First-principles data

At the r2SCAN+rVV10 level, MgYKGe₂Se₆ (#149) shows a density ρ of 3.83 g/cc, an energy relative to competing phases of 18 meV atom⁻¹ and an E_coh per atom of 3.99 eV atom⁻¹. According to r2SCAN+rVV10, PtBa₂ (#166) has a density ρ of 5.85 g/cc, an energy relative to competing phases of -19 meV atom⁻¹, an E_coh per atom of 4.19 eV atom⁻¹ and a DOS at EF of 0.44 per eV per atom. At the r2SCAN+rVV10 level, Ac₅Sb₄F₃ (#2) shows a density ρ of 7.53 g/cc and an E_coh per atom of 5.23 eV atom⁻¹. According to r2SCAN, Fe4NiSn4 (C2/m) has a density ρ of 7.82 g/cc, an energy relative to competing phases of 202 meV atom⁻¹, an E_coh per atom of 3.89 eV atom⁻¹ and a DOS at EF of 0.54 per eV per atom. At the r2SCAN level, MnCuSe₂ (#122) shows a density ρ of 5.17 g/cc, an energy relative to competing phases of 29 meV atom⁻¹, an E_coh per atom of 3.59 eV atom⁻¹ and a DOS at EF of 0.44 per eV per atom. At the r2SCAN level, Sc₂Mg₅O₈ (#71) shows a density ρ of 3.60 g/cc, an energy relative to competing phases of 124 meV atom⁻¹ and an E_coh per atom of 5.77 eV atom⁻¹. At the r2SCAN level, ZrOSe (#129) shows a density ρ of 6.86 g/cc, an energy relative to competing phases of 58 meV atom⁻¹ and an E_coh per atom of 6.29 eV atom⁻¹. According to r2SCAN, YLuCl₆ (#43) has a density ρ of 3.13 g/cc, an energy relative to competing phases of 2 meV atom⁻¹ and an E_coh per atom of 4.63 eV atom⁻¹. According to r2SCAN+rVV10, AgBSe₂ (#122) has a density ρ of 6.10 g/cc, an energy relative to competing phases of 45 meV atom⁻¹ and an E_coh per atom of 3.85 eV atom⁻¹. At the r2SCAN level, GdLuAcO3N (Pnma) shows a density ρ of 9.95 g/cc, an energy relative to competing phases of 93 meV atom⁻¹ and an E_coh per atom of 6.71 eV atom⁻¹. According to r2SCAN, Re₃RuNi₂O₁₁F (#38) has a density ρ of 8.36 g/cc, an energy relative to competing phases of 54 meV atom⁻¹, an E_coh per atom of 5.47 eV atom⁻¹ and a DOS at EF of 0.23 per eV per atom. At the r2SCAN+rVV10 level, CdLi₂Te₂ (#160) shows a density ρ of 4.58 g/cc and an E_coh per atom of 2.82 eV atom⁻¹. At the r2SCAN level, Ga₄Mg₇PbAg₄Se₁₆ (#81) shows a density ρ of 4.64 g/cc, an energy relative to competing phases of 35 meV atom⁻¹ and an E_coh per atom of 3.36 eV atom⁻¹. At the r2SCAN+rVV10 level, PdIrAs₄ (#14) shows a density ρ of 9.29 g/cc, an energy relative to competing phases of 53 meV atom⁻¹, an E_coh per atom of 4.45 eV atom⁻¹ and a DOS at EF of 0.39 per eV per atom. According to r2SCAN, Ta₃HfCu₃O₁₂ (#148) has a density ρ of 8.41 g/cc, an energy relative to competing phases of 19 meV atom⁻¹, an E_coh per atom of 6.49 eV atom⁻¹ and a DOS at EF of 0.28 per eV per atom. According to r2SCAN, Sc4GeSe3 (I4/mmm) has a density ρ of 4.95 g/cc, an energy relative to competing phases of -2 meV atom⁻¹, an E_coh per atom of 5.11 eV atom⁻¹ and a DOS at EF of 0.41 per eV per atom. According to r2SCAN, Na₂PoO₄ (#60) has a density ρ of 5.37 g/cc, an energy relative to competing phases of 44 meV atom⁻¹ and an E_coh per atom of 3.50 eV atom⁻¹. In experiments on Al3Pt5 (Pbam), the density is 15.342 g/cm³ (X-ray). At the r2SCAN level, Al₃Pt₅ (#65) shows a density ρ of 15.07 g/cc, an energy relative to competing phases of 6 meV atom⁻¹, an E_coh per atom of 5.85 eV atom⁻¹ and a DOS at EF of 0.29 per eV per atom. According to r2SCAN, ScBiO₃ (#148) has a density ρ of 6.20 g/cc, an energy relative to competing phases of 68 meV atom⁻¹ and an E_coh per atom of 5.47 eV atom⁻¹. At the r2SCAN level, Ag₂Pt (#164) shows a density ρ of 13.94 g/cc, an energy relative to competing phases of 0 meV atom⁻¹, an E_coh per atom of 3.86 eV atom⁻¹ and a DOS at EF of 0.35 per eV per atom. At the r2SCAN level, Be₄Mg₃P₄H₂ (#166) shows a density ρ of 2.28 g/cc, an energy relative to competing phases of 42 meV atom⁻¹ and an E_coh per atom of 3.43 eV atom⁻¹. At the r2SCAN level, Al₃Sc₄Li (#123) shows a density ρ of 2.85 g/cc, an energy relative to competing phases of 34 meV atom⁻¹, an E_coh per atom of 3.90 eV atom⁻¹ and a DOS at EF of 0.60 per eV per atom. Experiment gives VAs (Pnma) a density of 6.28 g/cm³. At the r2SCAN+rVV10 level, VAs (#194) shows a density ρ of 6.33 g/cc, an energy relative to competing phases of 114 meV atom⁻¹, an E_coh per atom of 4.55 eV atom⁻¹ and a DOS at EF of 0.31 per eV per atom. In the lab, GaAgS2 (I-42d) shows a density of 4.702 g/cm³ (298 K). At the r2SCAN level, tetragonal GaAgS₂ shows a density ρ of 4.66 g/cc, an energy relative to competing phases of -71 meV atom⁻¹ and an E_coh per atom of 3.52 eV atom⁻¹. According to r2SCAN, ReLaBa₂O₆ (#4) has a density ρ of 7.15 g/cc, an energy relative to competing phases of 133 meV atom⁻¹ and an E_coh per atom of 5.98 eV atom⁻¹. At the r2SCAN+rVV10 level, Ta₇S₁₂ (#12) shows a density ρ of 7.78 g/cc, an energy relative to competing phases of 17 meV atom⁻¹, an E_coh per atom of 6.26 eV atom⁻¹ and a DOS at EF of 0.39 per eV per atom. According to r2SCANh, Ta₁₆Ca₇PoO₄₈ (#8) has a density ρ of 7.37 g/cc and an energy relative to competing phases of 97 meV atom⁻¹. According to r2SCAN, V₄FeMn₁₅N₂₀ (#81) has a density ρ of 5.04 g/cc, an energy relative to competing phases of 45 meV atom⁻¹, an E_coh per atom of 4.86 eV atom⁻¹ and a DOS at EF of 0.22 per eV per atom. At the r2SCAN level, Sc3Rh4Al (R-3m) shows a density ρ of 7.60 g/cc, an energy relative to competing phases of 21 meV atom⁻¹, an E_coh per atom of 5.77 eV atom⁻¹ and a DOS at EF of 0.18 per eV per atom. At the r2SCAN level, AuBiO₂ (#71) shows a density ρ of 10.17 g/cc, an energy relative to competing phases of 89 meV atom⁻¹ and an E_coh per atom of 3.62 eV atom⁻¹. According to r2SCAN, La3O3(O2)2 (C2/m) has a density ρ of 5.74 g/cc, an energy relative to competing phases of 69 meV atom⁻¹ and an E_coh per atom of 5.93 eV atom⁻¹. At the r2SCAN level, Ti11GeSi4 (I422) shows a density ρ of 4.70 g/cc, an energy relative to competing phases of 45 meV atom⁻¹, an E_coh per atom of 5.25 eV atom⁻¹ and a DOS at EF of 0.53 per eV per atom.